First-principles data

TlGaPAs (space group P3m1) by PBEsol (remark: without LO-TO splitting) → highest phonon wavenumber at q = 0 (without LO–TO splitting) 292 cm-1
Ge2N4Sn (space group Pm) by PBE → atomic volume 14 Å3/atom
HfNb2O8Zr (space group C222) by SevenNet-l3i5 (machine-learned potential) → G_H 26.62 GPa, Hill-averaged Young's modulus 75.89 GPa, Poisson's ratio ν_H in the Hill approximation 0.425, polycrystalline P-wave velocity 5.988 km s⁻¹, polycrystalline transverse sound velocity 2.158 km s⁻¹, Debye temperature from elastic wave velocities 301.9 K
wurtzite SiGe (space group P63mc) by SevenNet-l3i5 (machine-learned potential) → atomic volume 22 Å3/atom
CHfNZr (space group R3m) by PBEsol → electronic DOS in a window of about ±0.2 eV centered on the Fermi energy 0.239 states/eV per atom, mean Fermi velocity ⟨v_F⟩ 8.546 10⁵ m/s
CuSb2Si (space group P4/mmm) by AM05 (remark: doubtful) → mean Fermi velocity ⟨v_F⟩ 10.06 10⁵ m/s
O4SiSn (space group F-43m) by PBE → electron band mass 0.47 m₀
FeMnTi2 (space group P4/mmm) by LDA → atomic volume 12 Å3/atom
Au3Co3Sn2 (space group R-3m) by PBEsol → electronic DOS in a window of about ±0.2 eV centered on the Fermi energy 0.901 states/eV per atom, spin polarization P close to the Fermi level -55.35 %, largest local magnetic moment (spin contribution) 1.676 μ_B
fluorite H2Hf (space group Fm-3m) by LDA → lowest optical-branch frequency at the BZ center (negative for an imaginary mode) 1138 cm-1
ZrSSe (space group P3m1) by optB86b-vdW → theoretical lowest direct bandgap 0.648 eV
BaPbS4Sn2 (space group C2/m), +1% biaxial strain in the (010) plane by LDA → theoretical lowest direct bandgap 0.933 eV